At the DFT-HSE06 level, a N-on-O substitution (NO) in LaZrSbO6 (P312, trigonal) (doped with 5.56% nitrogen) shows a calculated maximum gap around the Fermi energy of 2.695 eV, a calculated HOMO-LUMO gap of 2.695 eV, a net spin magnetic moment per cell of 1 Bohr magnetons and a maximum local spin moment of 0.723 Bohr magnetons.

At the HSEsol level, a Sn-on-In substitution (SnIn) (14-fold site) in Ca4MgIn3 (R-3m, rhombohedral) (sublattice concentration 1/12) shows a DOS within ~0.4 eV of EF of 0.356 states/eV per atom.

According to DFT-r2SCAN, Ti substituting for Sc (next to 3 As, 3 Ga and 2 Sc) in Sc10Ga3As3 (P-62m) (5% Ti) has a cell length a of 7.917 Å, a lattice parameter c of 5.858 Å, a mean distance between the dopant and its 8 nearest neighbours of 2.818 Å and a change in average atomic volume of -1.221 %.

According to DFT-r2SCAN, the (100) surface of IrRhNi2 (I-4m2) (7.2 Å film) has a vacuum work function of 5.18 eV.

At the DFT-PBEsol level, the (311) surface of L12 VRh3 (5.7 Å slab) shows a calculated electronic band gap of 0.00 eV.

According to MVS, the (111) surface of Te (tellurium) (Pm-3m, cubic) (10.9 Å slab) has a VBM depth below vacuum of 5.69 eV. In the lab, Te (P3121) shows an ionisation energy of 4.9 eV (sum of gap and electron affinity).

According to r2SCAN-L, MgAuCu2 (I4/mmm) has a DOS within ~0.4 eV of EF of 0.295 states/eV per atom.

According to DFT-HSE06, a Na-on-Cu substitution (NaCu) in chalcopyrite copper aluminum selenide (sublattice concentration 1/8) has a calculated maximum gap around the Fermi energy of 2.329 eV and a calculated HOMO-LUMO gap of 2.329 eV. As measured, undoped CuAlSe2 (chalcopyrite, I-42d) has a band gap of 2.71 eV.

At the DFT-HSE06 level, the neutral C vacancy (VC) (site 4 of 4) in Ti5NbAl2C4 (P3m1, trigonal) (periodic cell with 48 atoms) shows a DOS within ~0.4 eV of EF of 0.272 states/eV per atom.

At the HISS level, a (110)-cut slab of Zr3AlN (slab thickness of about 10 Å) shows a calculated electronic band gap of 0.00 eV.

According to DFT-PBEsol, Ca6O5F (C2/m, monoclinic) has a bulk modulus B of 100 GPa.

At the DFT-r2SCAN level, a Cd-on-Y substitution (Cd_Y) in scheelite-type yttrium vanadate (sublattice concentration 1/4) shows a maximum local spin moment of 0.127 Bohr magnetons.

According to DFT-HSE06, a neutral Ga-on-Rh antisite (next to 2 Ga, 2 Pt and 8 Rh) in Rh6PtGa (C2/m) (32-atom cell) has a DOS within ~0.4 eV of EF of 0.720 states/eV per atom.

According to DFT-HSE06, a Si-on-S substitution (SiS) (next to 2 Cu and 2 Ge) in Cu2GeS3 (copper germanium sulphide) (Imm2, orthorhombic) (sublattice concentration 1/15) has a DOS within ~0.4 eV of EF of 0.122 states/eV per atom.

According to DFT-HSE06, a Zn-on-In substitution (ZnIn) (site 5 of 8) in In8P3Sb5 (Cm, monoclinic) (sublattice concentration 1/24) has a calculated HOMO-LUMO gap of 0.000 eV.

According to DFT-r2SCAN, CrAl (Imma) has a DOS within ~0.4 eV of EF of 0.740 states/eV per atom.

According to r2SCAN+rVV10, Y3Pt2Ni (P4/mmm, tetragonal) has a formation energy from the elements of -0.95 eV per atom.

At the DFT-r2SCAN level, Ac2S2Te (P-3m1, trigonal) shows a calculated min. direct gap of 2.964 eV.

At the DFT-PBEsol level, Sr2SbBr (R-3m, rhombohedral) shows a lowest zone-center optical phonon frequency (negative if imaginary) of 57.87 cm-1.

At the BEEF-vdW level, a (100)-cut slab of Ag8Cu (approximately 9 Å thick, {731} in cubic notation, with gold replacing the outermost silver) shows a calculated electronic band gap of 0.00 eV.

At the DFT-HSE06 level, the (001) surface of CdSe (cadmium(II) selenide) (P42/mnm, tetragonal) (10.8 Å slab) shows a calculated min. direct gap of 2.086 eV. As measured, bulk CdSe (P63mc) has a band gap of 1.7 eV (bulk).

According to DFT-HSE06, a neutral Sc interstitial (Sc_i) in Sc6NiGa2 (P-62m, hexagonal) (27-atom cell, chemical potentials of the pure elements) (remark: doubtful: it includes the strain energy of another functional's geometry) has a defect formation energy of 1.60 eV.

According to r2SCAN+D3(BJ), B substituting for O (6-fold site) in BaNb4O6 (P4/mmm) (1 in 24) has a substitution energy E_sub of 7.18 eV.

According to DFT (LDA), PbCdSn2S4 (C2/m, monoclinic) has a cell volume per atom of 22.9 Å3/atom.

At the DFT (LDA) level, the (100) surface of Fe2Pd6Ag (C2/m) (8.1 Å film) shows a vacuum work function of 4.80 eV.

According to DFT-r2SCAN, a Li-on-Al substitution (LiAl) in L21 NbRu2Al (sublattice concentration 1/8) has a DOS within ~0.4 eV of EF of 0.350 states/eV per atom.

According to DFT-r2SCAN, CaScCu2Ge2 (P-3m1, trigonal) has a formation energy from the elements of -0.62 eV per atom.

At the PET-OMAD-S (machine-learned potential) level, Hf3Ru2Pd (P4/mmm, tetragonal) shows a polycrystalline shear modulus in the Voigt-Reuss-Hill approximation of 66.40 GPa, an aggregate Young's modulus Y (VRH) of 177.0 GPa, a C11 of 289.8 GPa, a C12 of 101.4 GPa, a C13 of 142.8 GPa and a C33 of 235.3 GPa.

According to DFT-HSE06, the (010) surface of Ba6PN2 (C2/m, monoclinic) (4.1 Å slab) has a DOS within ~0.2 eV of EF of 0.427 states/eV per atom.

According to r2SCAN+rVV10, the (100) surface of Bi2O2S (bismuth oxysulphide) (Pnnm, orthorhombic) (7.6 Å slab) has a surface energy per unit area of 0.74 J m-2.

At the v2-sregTM level, the neutral Ag vacancy (VAg) (site 1 of 2) in Ag2ZnAsS4 (I-4, tetragonal) (periodic cell with 32 atoms) shows a DOS within ~0.4 eV of EF of 0.311 states/eV per atom.

At the DFT-r2SCAN level, the (100) surface of La2ScGe2 (P4/mbm, tetragonal) (14.9 Å slab) shows a DOS within ~0.2 eV of EF of 0.734 states/eV per atom.